Simulation summary

formula & space group & case & theory & remark & result \\
\hline
Hg3Li & P6_3/mmc, No. 194 & - & DFT (r2SCAN) & - & DOS near EF (about ±0.2 eV) 0.276 states/eV per atom \\
TaW & - & (010) film, about 9 Å thick ({110} on the underlying cubic axes), with Mo for the outermost Ta & PW91 & - & DOS near EF (about ±0.2 eV) 0.700 states/eV per atom \\
6R-CaSi2 & R-3m & In substituting for Si (site 1 of 2), 1 in 16 & DFT-LDA & - & DOS near EF (about ±0.4 eV) 0.177 states/eV per atom \\
KCuMnS2 & I-4m2, No. 119 & (100) facet, 5.8 Å film & DFT (PBEsol) & - & nearest-neighbor distance averaged over all atoms 2.419 Å; film thickness t from the outermost nuclear positions 4.351 Å; minimum atomic pair distance r_min 2.172 Å \\
ZrSnS4 & P2/m & sheet, 2 layers & DFT-LDA & doubtful: the gap is so narrow that the bands may be crossed or inverted & calculated bandgap energy 0.0 eV \\
HfMoCo2Si2 & Pmn21 & - & DFT (PBE) & - & calculated density 9.224 g/cc; nearest-neighbor distance averaged over all atoms 2.398 Å; unit-cell edge length a 3.645 Å; unit-cell edge length b 6.253 Å; unit cell dimension c 7.084 Å; average distance between Hf and its 11 nearest neighbours 2.762 Å \\
LaYCl6 & P-6 & - & DFT (PBEsol) & - & calculated density 3.755 g/cc; nearest-neighbor distance averaged over all atoms 2.834 Å; unit-cell edge length a 7.356 Å; unit cell dimension c 4.157 Å; average distance between La and its 9 nearest neighbours 2.904 Å; average distance between Y and its 9 nearest neighbours 2.822 Å \\
NiAl5 & C2/m, No. 12 & under +4.5% of biaxial strain in the (001) plane ({111} on the underlying cubic axes) & DFT (PBEsol) & - & unit-cell edge length a 4.927 Å; unit-cell edge length b 8.696 Å; unit cell dimension c 4.581 Å \\
Cd2SeTe & R3m & - & PBE0 & - & calculated widest band gap in the vicinity of the Fermi level 1.963 eV; calculated energy gap between occupied and unoccupied states 1.963 eV \\
YCl3 & C2/m, No. 12 & - & DFT (r2SCAN) & - & ⟨ε∞⟩ 2.804 \\
Li3TlTe3 & Pm-3m, No. 221 & neutral vacancy on the Tl sublattice, 28-atom cell, from the pure elements & DFT (r2SCAN) & - & formation energy 1.6 eV \\
NbCo6Ge6 & P6/mmm, No. 191 & (10-11) facet, 3.7 Å film & DFT (PBEsol) & - & DOS near EF (about ±0.2 eV) 0.908 states/eV per atom \\